Simulation summary

Calculations on Co7 Li1 Mn4 Si4 [Fd$\bar{3}$m] (well-separated dopants) with r2SCAN meta-GGA yield a density of states N(E) averaged over approximately E$_{F}$ ± 0.4 eV of 0.333 states/eV per atom, a spin polarisation in the vicinity of the Fermi level of 43.33 %, a net spin magnetisation per cell of 38.77 μ_B and a largest single-site spin moment (m$_{max}$) of 3.295 μ_B.
With r²SCAN+rVV10, we obtain for zinc at the platinum position (site 1 of 3) in Cu1 La2 Pt4 Si3 [C222] (1 in every 12 substituted) a density of states N(E) averaged over approximately E$_{F}$ ± 0.4 eV of 0.441 states/eV per atom.
With r2SCAN meta-GGA, we obtain for B8 Mg23 Mn1 N24 [I4mm] a largest single-site spin moment (m$_{max}$) of 3.937 μ_B.
Calculations on gallium at the aluminum position (site 1 of 4) in Al4 As3 In2 Sb3 [Cm] (with 6.25% gallium) with HISS yield a theoretical largest E$_{g}$ near the Fermi energy of 1.401 eV and a theoretical energy gap between occupied and unoccupied states of 1.401 eV.